r2SCAN gives CaLaPt2Zn2 (space group P-3m1) (remark: without LO-TO splitting) a maximum zone-center phonon frequency (no LO-TO splitting) of 201 cm⁻¹.
r2SCAN+D3(BJ) predicts that Pt4S2Se5Te (space group P3m1, #156) (+1% biaxial strain in the (0001) plane) (remark: without LO-TO splitting) has a maximum zone-center phonon frequency (no LO-TO splitting) of 307 cm⁻¹.
PBEsol predicts that CoAu5 (space group Cmmm) (remark: not the ground state; without LO-TO splitting) has a maximum zone-center phonon frequency (no LO-TO splitting) of 165 cm⁻¹.
PBEsol gives BiOSbSr4 (space group I4mm, #107) (remark: without LO-TO splitting) a maximum zone-center phonon frequency (no LO-TO splitting) of 280 cm⁻¹.
PET-OMat-S (machine-learned potential) gives zincblende manganese mononitride (remark: without LO-TO splitting) a maximum zone-center phonon frequency (no LO-TO splitting) of 551 cm⁻¹.
vdW-DF3-opt2 predicts that HfTi2Zn3 (space group P4/mmm) (remark: without LO-TO splitting) has a maximum zone-center phonon frequency (no LO-TO splitting) of 245 cm⁻¹.
MACE-MPA-0 (machine-learned potential) predicts that ScReNi4 (space group F-43m) (remark: without LO-TO splitting) has a maximum zone-center phonon frequency (no LO-TO splitting) of 355 cm⁻¹.
r2SCAN gives rubidium tellurate (space group I-42m, #121) (remark: without LO-TO splitting) a maximum zone-center phonon frequency (no LO-TO splitting) of 794 cm⁻¹.
WC gives GaNaS2 (space group P-3m1, #164) (remark: without LO-TO splitting) a maximum zone-center phonon frequency (no LO-TO splitting) of 313 cm⁻¹.
EAM (force field) predicts that Co4Cu5 (space group I4/mmm) (on the lattice of Co4Pt5) (remark: without LO-TO splitting) has a maximum zone-center phonon frequency (no LO-TO splitting) of 193 cm⁻¹.
LDA+SOC predicts that tantalum(II) oxide (space group R-3m, #166) (on the lattice of VO) (remark: without LO-TO splitting) has a maximum zone-center phonon frequency (no LO-TO splitting) of 745 cm⁻¹.
r2SCAN predicts that MgRh2W (space group P4/mmm, #123) (+4.5% biaxial strain in the (100) plane) (remark: without LO-TO splitting) has a maximum zone-center phonon frequency (no LO-TO splitting) of 227 cm⁻¹.